Calculated properties

TM predicts that Hf3PtCu2Zn3 [P-62m] has a ΔEf of -0.36 eV atom⁻¹.

r2SCAN gives Sr2Ca2Sn3GeN4 [Pm] (remark: doubtful: it includes the strain energy of another functional's geometry) a ΔEf of -0.63 eV atom⁻¹.